Computed values

| Compound | Symmetry | Case | Theory | Remark | Result |
|---|---|---|---|---|---|
| In5Ga2As7 | I-4m2 | - | HSE | - | calculated direct band gap 0.483 eV; hole effective mass (harmonic mean over directions) 0.074 m₀ |
| Mg2CdZnSe4 | I-42m | - | PET-OMAD-S (machine-learned potential) | - | formation energy from the elements -0.91 eV per atom |
| CrReFeAl | Pmmm | - | HSEsol | - | density of states within about 0.4 eV of the Fermi energy 0.381 states/eV per atom; max. Γ phonon freq. (computed cell) 465.8 cm⁻¹ |
| SnGe | P6_3mc | - | SCAN | - | density of states within about 0.2 eV of the Fermi energy 0.030 states/eV per atom |
| Ba2SrPbTe2S2 | P2/m | - | PET-MAD-S 1.6 (machine-learned potential) | - | G_VRH 23.53 GPa; Young's modulus (Voigt–Reuss–Hill average) 58.67 GPa; max. Γ phonon freq. (computed cell) 179.2 cm⁻¹; Poisson's ratio (Hill) 0.246; speed of sound (longitudinal, polycrystalline) 3.647 km s⁻¹; polycrystalline transverse sound velocity 2.116 km s⁻¹ |
| RbAs | Cmcm | - | HSE03 | - | density of states within about 0.2 eV of the Fermi energy 0.428 states/eV per atom; ⟨vF⟩ 4.152 10⁵ m/s |
| NaSr2SbO | P4/mmm | - | vdW-DF-C09 | - | frequency of the lowest Γ-point optical mode (negative values denote imaginary frequencies) 82.68 cm⁻¹ |
| Ba2RuAlO6 | Fm-3m | - | r2SCAN+D3(BJ)-ATM | not the ground state | mean atomic volume 12.2 Å³/atom |
| BaAgI2Br | C2 | - | r²SCAN | - | one-third of the trace of the high-frequency dielectric tensor 3.839; long-wavelength index of refraction (isotropic average) 1.959 |
| TaMoSi4C6 | P3m1 | - | BLYP | doubtful: it includes the strain energy of another functional's geometry | formation energy from the elements -0.01 eV per atom |
| Ba2SiS4 (barium orthothiosilicate) | P2_1/m | - | HSE | without LO-TO splitting | highest Γ-point phonon frequency 542 cm⁻¹ |
| Li4TiSnN4 | C2/m | - | r²SCAN | - | hole effective mass (harmonic mean over directions) 0.592 m₀; max. Γ phonon freq. (computed cell) 644.7 cm⁻¹ |
| IrPt2 | C2/m | - | r²SCAN | - | mean atomic volume 14.9 Å³/atom |
| chalcopyrite CuBSe2 | - | -4.5% biaxial strain in (100), no Poisson relaxation | r²SCAN | - | frequency of the lowest Γ-point optical mode (negative values denote imaginary frequencies) 65.28 cm⁻¹ |
| Ge3S4Te2 | P3m1 | fixed Sn3S4Te2 cell | rVV10 | without LO-TO splitting | highest Γ-point phonon frequency 280 cm⁻¹ |
| CdI2-type germanium disulphide | - | - | rev-vdW-DF2 | - | energy relative to the I-42d phase 91.47 meV/atom |
| Ba2PbSrO4 | P4/mmm | - | WC | - | G_VRH 43.19 GPa; Young's modulus (Voigt–Reuss–Hill average) 111.2 GPa; max. Γ phonon freq. (computed cell) 285.4 cm⁻¹; Poisson's ratio (Hill) 0.287; speed of sound (longitudinal, polycrystalline) 4.582 km s⁻¹; polycrystalline transverse sound velocity 2.503 km s⁻¹ |
| RbCo2P2 | I4/mmm | - | HSE | - | calculated E_gap 0.00 eV |
| VSe (vanadium(II) selenide) | Pnma | - | HSE12 | - | calculated E_gap 0.00 eV |
| TiPd2 | I4/mmm | uniaxial [100] strain of +2% | vdW-DF2 | - | density of states within about 0.2 eV of the Fermi energy 0.677 states/eV per atom; ⟨vF⟩ 3.021 10⁵ m/s; uniaxial normal stress (compression negative) -0.779 GPa |
| Cs2KRuH6 | Fm-3m | - | r²SCAN | - | density 3.861 g/cm3; mean nearest-neighbor separation 2.123 angstrom; cell parameter a 8.916 angstrom; Ru-site bond length averaged over the 6 nearest neighbours 1.732 angstrom |
| Cs2Mg2Au2SeS3 | Cm | - | GGA-PBEsol | - | me* 0.40 m₀ |
| VReS3Se | P3m1 | - | HSE06+D3(BJ) | doubtful: a missing or small moment may come from starting with too little spin, or none; without LO-TO splitting | highest Γ-point phonon frequency 487 cm⁻¹ |
| Pb4SbSe2Br | I4/mmm | - | PET-OMAD-S (machine-learned potential) | - | incompressibility 42 GPa |